SiF<sub>3</sub>N(CH<sub>3</sub>)<sub>2</sub> adsorbed at the (011) face of PtSi with Si termination (axis convention b < a < c)
functional: r²SCAN+rVV10//rev-vdW-DF2
remark: the same calculation in rev-vdW-DF2 missed its lab check
E<sub>ad</sub> (negative = bound): -1.09 eV
formation energy relative to CH<sub>4</sub>(g), NH<sub>3</sub>(g), SiH<sub>4</sub>(g), HF(g) and H<sub>2</sub>(g): -3.74 eV

pristine W(110), HfI4 adsorbed on a full inhibitor layer of butanal (bound by butanal → C4H7O* + ½ H2; 4.0 per nm²), 1.48 nm² periodic slab model
functional: r²SCAN+rVV10
d<sub>min</sub>(Hf_molecule–H_inhibitor): 3.00 Å
vertical distance of the precursor's Hf above the undisturbed layer's highest heavy atom: 3.0 Å
net Bader charge of the adsorbed molecule: 0.04 e

the gas-phase reaction NHI2 → NHI + I
functional: a collision-limit estimate on ωB97M(2)//PBE0-D3(BJ)
remark: not checked against measurements
upper bound on log10(k∞/s⁻¹) at 200 °C: 1.0
upper bound on log10(k∞/s⁻¹) at 300 °C: 3.7
upper bound on log10(k∞/s⁻¹) at 400 °C: 5.6

heavily doped InAs (F-43m) with 3.7% substitution of As by C ([C] = 6.6×10²⁰ cm⁻³), without spin-orbit coupling, r2SCAN+rVV10 cell size and shape kept as before doping, periodically spaced neutral dopants
functional: TASK on r²SCAN geometries
remark: not checked against measurements
distance of E<sub>F</sub> below the VB edge (undoped host, equal number of holes, jellium countercharge): 0.209 eV

SiH<sub>3</sub>(NiPr<sub>2</sub>) on the bare p(2×2)-reconstructed Si(100) surface with buckled dimers, intact molecule, surface coverage 0.85 nm^-2
functional: r²SCAN+rVV10
remark: at best metastable, as a reacted form is lower in r2SCAN+rVV10
adsorbate net charge from Bader analysis: -0.03 e
adsorption-induced vacuum level shift: -1.10 eV

sinoite (disilicon dinitride oxide), H<sub>i</sub>-N<sub>O</sub> complex, charge 0, Cs symmetry, atom: the defect's H, with 1 N as neighbours
functional: r²SCAN
Einstein frequency along the stiffest axis (all other atoms fixed): 3399 cm^-1
Einstein wavenumber along the intermediate principal axis (all other atoms fixed): 1164 cm^-1
Einstein wavenumber along the softest principal axis (all other atoms fixed): 359 cm^-1

a-WO<sub>3</sub> with 4.1 OH/nm² (W native oxide model), reaction O-H* + HfCpCl3 → O-Hf(C5H5)Cl2* + HCl (HfCpCl3 = trichloro(cyclopentadienyl)hafnium), 1.46 nm² periodic slab model
functional: r²SCAN+rVV10
remark: one patch of a glass that a learned potential made
H–Cl separation at the saddle point for the bond that forms: 1.39 Å
Hf–O separation at the saddle point for the bond that forms: 2.29 Å
d<sub>TS</sub>(O–H) of the bond cleaved in the reaction: 1.48 Å
d<sub>TS</sub>(Hf–Cl) of the bond cleaved in the reaction: 2.79 Å
lower limit of the transition-state imaginary frequency: 221 cm^-1
zero-point energy correction to the transition-state energy relative to the separated reactants: -0.07 eV

gaseous TiCpF, name: (cyclopentadienyl)fluorotitanium
functional: B2GP-PLYP-D3(BJ)//ωB97X-D3(BJ)
remark: the singlet is spin-contaminated, so the true gap is probably about twice this
E<sub>el</sub>(S = 0) − E<sub>el</sub>(S = 1): 0.32 eV